First-principles data

| Compound | Space group | System | Method | Result |
|---|---|---|---|---|
| β-WB | Cmcm, orthorhombic | C at the B position, substitution level 1/14 | SOGGA | density of states within about 0.4 eV of the Fermi level 0.390 states/eV per atom |
| double perovskite La2NiRuO6 | - | - | PBEsol | density of states within about 0.4 eV of the Fermi level 0.429 states/eV per atom; spin polarisation near the Fermi level -62.56 %; largest spin moment on one atom 1.492 μB |
| LiIrF6 | R-3, rhombohedral | neutral antisite Li on the Ir sublattice, supercell of 32 atoms | r²SCAN | density of states within about 0.4 eV of the Fermi level 0.227 states/eV per atom; spin polarisation near the Fermi level -93.02 %; net spin moment of the cell 4 μB; largest spin moment on one atom 1.153 μB |
| ordered Ta2Te2.5Se0.5 | Pm, monoclinic | - | optB88-vdW | density of states within about 0.4 eV of the Fermi level 0.425 states/eV per atom |
| BaAg3In4 | P4/mmm, tetragonal | Al at the In position, 25% Al-doped | OFR2 | density of states within about 0.4 eV of the Fermi level 0.434 states/eV per atom |
| ScNi2Zn10 | P-1 | - | HSE03 | density of states within about 0.4 eV of the Fermi level 0.343 states/eV per atom |
| BaNbP2O8 | P-3m1, trigonal | Si at the P position, substitution level 1/6 | r²SCAN+SOC | density of states within about 0.4 eV of the Fermi level 0.336 states/eV per atom |
| GaAlAs2 | P-3m1 | - | HSE06 | density of states within about 0.4 eV of the Fermi level 0.269 states/eV per atom |